First-principles data

reactant complex of the gas-phase protolysis MoHCp2(OH) + H2O → MoCp2(OH)2 + H2, spin multiplicity 1 by ωB97X-D3(BJ) → Mo–H distance (bond broken in the reaction) 1.66 angstrom, Mayer bond order of the Mo–H bond broken in the reaction 0.84, H–O distance (bond broken in the reaction) 0.99 angstrom, Mayer bond order of the H–O bond broken in the reaction 0.96, molybdenum–oxygen distance for the bond that the reaction forms 3.82 angstrom, Mo-O MBO (bond formed on reaction) 0.03